Q: What does transition-state theory on optB88-vdW//r2SCAN+rVV10 give for the reaction O-[C3H9Si]* + MoCp2H2 → O-MoH(C5H5)2* + [C3H9Si]H (MoCp2H2 = bis(cyclopentadienyl)dihydridomolybdenum) at a full inhibitor layer of (dimethylamino)trimethylsilane (bound by SiMe3(NMe2) + H* → SiC3H9* + C2H7N; 2.8 per nm²), less one molecule per cell, on amorphous SiO2 with 4.1 OH per nm² (1.45 nm² cell, gas at 10 Pa) (remark: not checked against measurements; from a constrained structure, not a true saddle; one patch of a glass that a learned potential made; the slab has a lower form; with estimated vibrations)?
A: The common logarithm of the net per-site reaction rate in s⁻¹ at 150 °C, competition from other reactions ignored is -27.7, the common logarithm of the net per-site reaction rate in s⁻¹ at 250 °C, competition from other reactions ignored is -22.5 and the common logarithm of the net per-site reaction rate in s⁻¹ at 350 °C, competition from other reactions ignored is -18.9.